We ran GGA-PBE on V₂GaN MAX phase and found that its electronic DOS in a window of about ±0.4 eV centered on the Fermi energy is 0.758 states/eV per atom.
When Ag₄CoCuSn₂ (Pm) (2/2 superlattice) is calculated with GGA-PBEsol, the volume per atom is 16.6 Å³/atom.
We ran PBE+D3(BJ) on a nanosheet of MoSe₂ and found that its calculated Eg (direct) is 1.544 eV.
When ordered Ge₀.₅Si₀.₅O₂ (I4₁md) is calculated with GGA-PBEsol, the ΔHf is -2.28 eV per atom.